{"compound": "SrFe2O6", "space_group": "P-31m", "method": "SevenNet-0 (machine-learned potential)", "remark": "not the ground state", "volume [Å³/atom]": 13.1}
{"compound": "CuTaSn", "space_group": "P6_3/mmc", "method": "DFT (r2SCAN)", "resistivity times mean free path, ρλ (along c) [10⁻¹⁶ Ω m²]": 10.96}
{"compound": "LiSr2AgO4", "space_group": "P4/mmm", "method": "HSEsol", "remark": "without LO-TO splitting", "highest zone-center phonon [cm-1]": 623}
{"compound": "W3MoSe8", "space_group": "P-6m2", "method": "GFN1-xTB (tight binding)", "remark": "doubtful: it relaxed to a cell whose proportions differ from the given one's by over 8%", "volume [Å³/atom]": 19.0}